Calculated properties

| Formula | Space group | Theory | Result |
|---|---|---|---|
| Ti₁₃Ir₈Al₉ | R3m, rhombohedral | DFT-r2SCAN | average partial charge on titanium by Bader partitioning 1.31 e; average partial charge on iridium by Bader partitioning -3.95 e; average partial charge on aluminum by Bader partitioning 1.62 e |
| Y8IrCu2 | C2/m | DFT-r2SCAN | Y 4d electron count per atom (filled states) 2.1; occupied Y 4d band centre relative to EF -1.45 eV; Ir 5d electron count per atom (filled states) 8.0; occupied Ir 5d band centre relative to EF -2.76 eV; Cu 3d electron count per atom (filled states) 9.6; occupied Cu 3d band centre relative to EF -3.22 eV |
| Zr₂V₃Si | P6₃/mmc, hexagonal | DFT-r2SCAN | average partial charge on zirconium by Bader partitioning 1.13 e; average partial charge on vanadium by Bader partitioning -0.19 e; average partial charge on silicon by Bader partitioning -1.68 e |
| Fr₃TcO₃ | P2₁/m, monoclinic | r²SCAN+rVV10 | electron effective mass along b 0.58 m0; electron effective mass at 18° from the c axis 0.60 m0; effective mass of conduction electrons along a direction inclined 18° to the reciprocal lattice vector a* 0.84 m0 |
| YVIr₂Sb₂ | Pmn2₁, orthorhombic | DFT-r2SCAN | volume 21 Å^3/atom |
| Y₄P₃ | R3̄m, rhombohedral | r²SCAN+rVV10 | Y 4d electron count per atom (filled states) 2.0; P 3p electron count per atom (filled states) 3.9; occupied P 3p band centre relative to EF -3.02 eV |
| HfTi4Bi4 | I4/m | DFT-r2SCAN | C16 2.3 GPa |
| BaBiAlS4 | P21/m | r²SCAN+rVV10 | E_hull 58 meV atom⁻¹; atomization energy per atom 4.33 eV per atom; ρ_calc 4.63 g/cm3; ΔHf (incl. SOC) -1.305 eV per atom |